Computed values

The H adatom on the (100) surface of Cu [Fm-3m, no. 225] (unreconstructed, with the step along [011], on the vicinal (9 -1 1) surface with terraces 11.4 Å wide, one H per 7.6 Å of step, with H at the step, bonded to 2 Cu of the step's edge and 1 Cu of the step's foot) was studied in GGA-PBEsol (remark: not checked against measurements), where its relative energy ΔE with respect to the most favorable terrace site equals -0.03 eV.